XeF2 (I4/mmm): calculated and measured properties

Formation energy. Calculations give -0.609 eV/atom with r2SCAN+D3(BJ), -0.699 eV/atom with r2SCAN+rVV10, -0.653 eV/atom with r2SCAN+D4, -0.848 eV/atom with LDA, -0.692 eV/atom with rVV10 and -0.52 eV/atom with SevenNet-0+D3(BJ) (machine-learned potential). In the lab it is -163 kJ/mol, or -0.563 eV/atom (formation enthalpy, solid, 298 K), -162.8 kJ/mol, or -0.5624 eV/atom (formation enthalpy, solid, 298.15 K), -164 kJ/mol, or -0.5666 eV/atom (formation enthalpy, solid, 298 K) and -39.2 kcal/mol, or -0.567 eV/atom (formation enthalpy, solid, 298 K).

Lattice constant a. Calculations give 4.393 Å with HSE06+D3. Measurements give 4.315 Å (tetragonal, single crystal, X-ray and neutron diffraction).

Bulk modulus. Calculations give 17 GPa with r2SCAN+rVV10. In the lab it is 9.8 GPa (solid, 298 K).

Density. Calculations give 4.47 g/cm³ with r2SCAN+D4, 4.072 g/cm³ with HSE06+D3, 4.488 g/cm³ with r2SCAN+D3(BJ) and 4.65 g/cm³ with r2SCAN+rVV10. In the lab it is 4.32 g/cm³ (tetragonal, calculated from crystal structure) and 4.3 g/cm³ (solid, tetragonal).

Lattice constant c. Calculations give 7.058 Å with r2SCAN+D3(BJ) and 7.153 Å with HSE06+D3. Experiment gives 6.99 Å (solid, single crystal).